With r2SCAN+rVV10, we obtain for orthorhombic La$_3$Sb$_2$As (Immm, no. 71) an absorptive part of the interband relative permittivity at 3 eV of 11 and an absorptive part of the interband relative permittivity at 5 eV of 9.3. Calculations on monoclinic HfZr$_2$Sn$_4$Sb$_2$ (C2, no. 5) with r²SCAN yield an absorptive part of the interband relative permittivity at 3 eV of 18 and an absorptive part of the interband relative permittivity at 5 eV of 14. Calculations on Hf3Cu2In3 (P-62m) with r²SCAN yield an absorptive part of the interband relative permittivity at 3 eV of 13 and an absorptive part of the interband relative permittivity at 5 eV of 12. With r²SCAN, we obtain for La5CoGa2 (Pbam) an absorptive part of the interband relative permittivity at 3 eV of 10 and an absorptive part of the interband relative permittivity at 5 eV of 5.5. With r2SCAN+rVV10, we obtain for monoclinic NiCoSe$_4$ (P2/m, no. 10) an absorptive part of the interband relative permittivity at 3 eV of 12 and an absorptive part of the interband relative permittivity at 5 eV of 5.9. With r²SCAN, we obtain for orthorhombic Ca$_2$GeN$_2$ (Cmce, no. 64) an absorptive part of the interband relative permittivity at 3 eV of 2.5 and an absorptive part of the interband relative permittivity at 5 eV of 6.1. Calculations on trigonal Au$_6$In$_2$Sb (P$\bar{3}$m1, no. 164) with r²SCAN yield an absorptive part of the interband relative permittivity at 3 eV of 7.6 and an absorptive part of the interband relative permittivity at 5 eV of 4.7. Calculations on rhombohedral Sc$_8$ZrN$_6$ (R$\bar{3}$, no. 148) with r²SCAN yield an absorptive part of the interband relative permittivity at 0.5 eV of 25, an absorptive part of the interband relative permittivity at 0.75 eV of 21, an absorptive part of the interband relative permittivity at 1 eV of 18, an absorptive part of the interband relative permittivity at 1.25 eV of 24, an absorptive part of the interband relative permittivity at 1.5 eV of 16 and an absorptive part of the interband relative permittivity at 2 eV of 12. Calculations on orthorhombic Ni$_3$InAs (Pbcm, no. 57) with r²SCAN yield an absorptive part of the interband relative permittivity at 0.5 eV of 82, an absorptive part of the interband relative permittivity at 0.75 eV of 52, an absorptive part of the interband relative permittivity at 1 eV of 39, an absorptive part of the interband relative permittivity at 1.25 eV of 29, an absorptive part of the interband relative permittivity at 1.5 eV of 21 and an absorptive part of the interband relative permittivity at 2 eV of 15. With r²SCAN, we obtain for orthorhombic Ba$_2$CaZn$_3$ (Cmmm, no. 65) an absorptive part of the interband relative permittivity at 0.5 eV of 103, an absorptive part of the interband relative permittivity at 0.75 eV of 50, an absorptive part of the interband relative permittivity at 1 eV of 26, an absorptive part of the interband relative permittivity at 1.25 eV of 16, an absorptive part of the interband relative permittivity at 1.5 eV of 12 and an absorptive part of the interband relative permittivity at 2 eV of 11. Calculations on PdPtCuSn (I-4m2) with r²SCAN yield an absorptive part of the interband relative permittivity at 3 eV of 11 and an absorptive part of the interband relative permittivity at 5 eV of 7.4. With r²SCAN, we obtain for tetragonal Sr$_5$Au$_3$ (I4/mcm, no. 140) an absorptive part of the interband relative permittivity at 0.5 eV of 58, an absorptive part of the interband relative permittivity at 0.75 eV of 39, an absorptive part of the interband relative permittivity at 1 eV of 41, an absorptive part of the interband relative permittivity at 1.25 eV of 27, an absorptive part of the interband relative permittivity at 1.5 eV of 19 and an absorptive part of the interband relative permittivity at 2 eV of 9.4. With r²SCAN, we obtain for orthorhombic BaCa$_2$Au$_2$ (Cmc2$_1$, no. 36) an absorptive part of the interband relative permittivity at 3 eV of 2.0 and an absorptive part of the interband relative permittivity at 5 eV of 5.3. Calculations on tetragonal VGeAs (P4/nmm, no. 129) with r²SCAN yield an absorptive part of the interband relative permittivity at 3 eV of 31 and an absorptive part of the interband relative permittivity at 5 eV of 17. With r²SCAN, we obtain for Bi2PtO4 (P4/ncc) an absorptive part of the interband relative permittivity at 0.5 eV of 1.9, an absorptive part of the interband relative permittivity at 0.75 eV of 2.8, an absorptive part of the interband relative permittivity at 1 eV of 3.3, an absorptive part of the interband relative permittivity at 1.25 eV of 1.5, an absorptive part of the interband relative permittivity at 1.5 eV of 1.2 and an absorptive part of the interband relative permittivity at 2 eV of 1.1. Calculations on tetragonal MgAg$_3$Zn$_2$ (P4/mmm, no. 123) with r²SCAN yield an absorptive part of the interband relative permittivity at 0.5 eV of 76, an absorptive part of the interband relative permittivity at 0.75 eV of 24, an absorptive part of the interband relative permittivity at 1 eV of 9.0, an absorptive part of the interband relative permittivity at 1.25 eV of 4.4, an absorptive part of the interband relative permittivity at 1.5 eV of 3.3 and an absorptive part of the interband relative permittivity at 2 eV of 4.9. With r²SCAN, we obtain for Y2ScPd9 (P4/mmm) an absorptive part of the interband relative permittivity at 3 eV of 18 and an absorptive part of the interband relative permittivity at 5 eV of 8.7. With r2SCAN+rVV10, we obtain for tetragonal Pb$_4$HgSe$_5$ (I4/mmm, no. 139) an absorptive part of the interband relative permittivity at 3 eV of 28 and an absorptive part of the interband relative permittivity at 5 eV of 4.5. Calculations on orthorhombic Ba$_3$PtAu$_2$ (Cmmm, no. 65) with r²SCAN yield an absorptive part of the interband relative permittivity at 3 eV of 9.2 and an absorptive part of the interband relative permittivity at 5 eV of 6.8. With r²SCAN, we obtain for orthorhombic SrPd$_2$Zn$_3$ (Cmcm, no. 63) an absorptive part of the interband relative permittivity at 3 eV of 7.4 and an absorptive part of the interband relative permittivity at 5 eV of 4.4. Calculations on cubic Mg$_6$AlS$_8$ (Fm$\bar{3}$m, no. 225) with r²SCAN yield an absorptive part of the interband relative permittivity at 0.5 eV of 10, an absorptive part of the interband relative permittivity at 0.75 eV of 6.5, an absorptive part of the interband relative permittivity at 1 eV of 2.1, an absorptive part of the interband relative permittivity at 1.25 eV of 0.70, an absorptive part of the interband relative permittivity at 1.5 eV of 0.23 and an absorptive part of the interband relative permittivity at 2 eV of 0.24. With r²SCAN, we obtain for trigonal Zr$_2$N (P$\bar{3}$m1, no. 164) an absorptive part of the interband relative permittivity at 0.5 eV of 28, an absorptive part of the interband relative permittivity at 0.75 eV of 27, an absorptive part of the interband relative permittivity at 1 eV of 23, an absorptive part of the interband relative permittivity at 1.25 eV of 22, an absorptive part of the interband relative permittivity at 1.5 eV of 18 and an absorptive part of the interband relative permittivity at 2 eV of 18. With r²SCAN, we obtain for La2Pd4InGe3 (P-4m2) an absorptive part of the interband relative permittivity at 3 eV of 8.4 and an absorptive part of the interband relative permittivity at 5 eV of 7.8. With r²SCAN, we obtain for cubic Ba$_2$AgSn (Fm$\bar{3}$m, no. 225) an absorptive part of the interband relative permittivity at 3 eV of 6.9 and an absorptive part of the interband relative permittivity at 5 eV of 4.6.